Calculated properties

Formula, System, Method, Work function φ [eV]
TaS2, "sheet, two layers, turned 180°, S over Ta", r2SCAN, 6.09